Calculated properties

Within r2SCAN+rVV10, a gain peak (mostly the antisymmetric C-H stretch of CH3 bonded to N; the higher in wavenumber of 2 such) in the infrared difference spectrum (after less before, reacting groups only, field normal to the surface, 20 cm-1 line width) of the step O-H* + HfCp(NMe2)3 → O-Hf(C5H5)(NMe2)2* + HNMe2 on α-cristobalite SiO2(101) with 4.9 single silanols per nm² (1.6 nm² cell) (remark: such values missed their lab check in r2SCAN+rVV10; the product may have lower forms) is found to have a harmonic wavenumber of 3109 cm-1. The band of the symmetric Si-H stretch of SiH3 bonded to Ge (one mode per cell) at the reacting site before the step SiH3* → SiH* + H2(g) (at two bonded surface atoms (Ge-SiH3 and Ge-H)) on Si(110) with adsorbed H covering the rest of the surface (computational cell 1.3 nm² in area) was studied in PBEsol, where its harmonic wavenumber equals 2126 cm-1.